{"formula": "zincblende gallium phosphide", "measured": "formation enthalpy -24.4 kcal/mol, or -0.529 eV/atom (sphalerite, 298 K, dissociation pressure)", "xc": "r2SCAN+D4", "formation energy [eV/atom]": -0.5}
{"formula": "BaLa2ZnO5", "sg": "I4/mcm", "xc": "LDA", "formation energy [eV/atom]": -3.1}
{"formula": "zirconium triselenide", "sg": "P21/m", "xc": "BEEF-vdW", "formation energy [eV/atom]": -1.1}
{"formula": "CrSi", "sg": "P213", "measured": "formation enthalpy -53.3 kJ/mol (298 K, Knudsen effusion mass spectrometry)", "xc": "HSEsol", "formation energy [eV/atom]": -0.1}
{"formula": "Pd3P2S8", "sg": "P-3m1", "xc": "r2SCAN-L", "formation energy [eV/atom]": -0.4}
{"formula": "YbAgGe", "sg": "P-62m", "xc": "B3LYP", "formation energy [eV/atom]": -0.4}
{"formula": "KAg2SbS3", "sg": "P-1", "xc": "r2SCAN", "formation energy [eV/atom]": -0.6}
{"formula": "YNiC2", "sg": "Amm2", "xc": "revPBE", "formation energy [eV/atom]": -0.3}